Calculated properties

Calculations on O on N's site next to S on N's site in wurtzite AlN in P63mc (charge +1, spin 1/2, about C1 symmetry, nucleus: S with 4 Al at 2.21 to 2.28 Å, part of the defect, 2.28 Å from the atom with the most spin) with HSE (remark: this charge is never the stable one) yield a ³³S nuclear quadrupole coupling constant of -1.25 MHz, a η of 0.26, a spin density integrated over the atom's Voronoi cell of -0.001 electrons and a site-projected net spin of p character (PAW sphere) of -0.001 electrons.